Zr3AlC (Cmcm), (010) facet, slab: large by BEEF-vdW, on RPBE's structures => N2 adsorption energy (BEEF-vdW) -2.45 eV
KZnP (P63/mmc) by DD-r²SCANH with spin-orbit coupling => theoretical energy band gap 2.01 eV
Zr7N8 (Fm-3m) by r²SCAN => formation energy -1.87 eV atom⁻¹
Bi7Ru16TaO48 (P-31m) by r²SCAN => volumetric mass density 7.49 g cm⁻³, ΔE vs. competing phases 58 meV atom⁻¹, cohesive energy Ec 4.86 eV atom⁻¹
HoMgNi (P-62m), (0001) facet, spin-unpolarized by r²SCAN => surface energy per unit area 1.18 J/m^2
NiPd3S4 (P4_2/m), (111) facet, spin-unpolarized by r²SCAN => surface energy per unit area 1.01 J/m^2
Ba4Zr3TiO12 (I4mm) by r²SCAN => volumetric mass density 6.15 g cm⁻³, ΔE vs. competing phases 10 meV atom⁻¹, cohesive energy Ec 6.74 eV atom⁻¹
rock-salt ZnS, (311) facet by r²SCAN => ionization energy 5.79 eV [experiment: ZnS (phase not stated): ionisation energy = 7.5 eV]
PbSc2O2 (I4/mmm) by r²SCAN+rVV10 => volume 17.2 Å³/atom
CaAu2Cd5 (Immm), neutral Cd vacancy (V_{Cd}) by r²SCAN => vacancy-induced change in total magnetic moment 0.00 μB
Mg2Mn3O7 (P-1) by r²SCAN => volumetric mass density 4.27 g cm⁻³, ΔE vs. competing phases 46 meV atom⁻¹, cohesive energy Ec 5.10 eV atom⁻¹
Pd6CuTe (C2/m) by r²SCAN => incompressibility 160 GPa
TbIrGa3 (Pm-3m), (210) facet by r²SCAN => surface energy per unit area 1.40 J/m^2
Ni13Zn3 (I4/mmm) by r²SCAN => majority-minus-minority spin polarisation of the current 69 %, lowest intraband plasma frequency over all polarization directions 4.65 eV, maximum plasma frequency over all directions 5.21 eV, resistivity × mean free path (ρλ) 10.2 10⁻¹⁶ Ω m², resistivity–mean free path product along the most favorable axis 9.1 10⁻¹⁶ Ω m², ρ0λ along the worst transport axis 13.6 10⁻¹⁶ Ω m²
Cu2BeGeTe4 (I-42m) by r²SCAN+rVV10 => formation energy -0.17 eV atom⁻¹
TaMoTe4 (Pmn2_1) by r²SCAN+D4 => volume 26.2 Å³/atom
VNi4Zn3 (I4/mmm) by r²SCAN => root mean square Fermi velocity 2.98 10⁵ m/s, plasma frequency along the a axis 3.09 eV, plasma frequency along the b axis 3.09 eV, plasma frequency for light polarized along c 4.00 eV
TiCoB3 (Cmcm) by r²SCAN => volume 8.2 Å³/atom
Ag3Sb (Pmmn), (001) facet by the study of adsorption in BEEF-vdW (on RPBE's structures) => Bayesian error estimate σ for the adsorption energy of hydrogen (BEEF-vdW) 0.11 eV, BEEF-vdW ensemble standard deviation of the OOH adsorption energy 0.36 eV, Bayesian error estimate (BEEF-vdW) for the difference in hydrogen and OOH adsorption energies 0.31 eV
cubic Sc2O3, spin-unpolarized by HSE06 => formation energy -3.74 eV atom⁻¹ [experiment: Sc2O3 (Ia-3): formation enthalpy = -1906.7 kJ/mol (298 K)]
orthorhombic CaVO3 (Pnma) by HSE06, on the structure from r²SCAN+U, of the electrons alone, at long wavelengths => n_max − n_min 0.116, refractive index n 2.451
WGe2 (Pnma), (103) facet by r²SCAN => E_vac − EF 4.60 eV
Mg2Ge2As3P (C2), start: r²SCAN by GW (G₀W₀@r²SCAN) => theoretical energy band gap 2.06 eV
GeSi3 (P-4m2), face: (0 0 1) by r²SCAN, with faces that a learned potential relaxed and DFT didn't => formation energy of a 5 nm nanoparticle from MLIP-relaxed slabs (no DFT relaxation) 0.267 eV atom⁻¹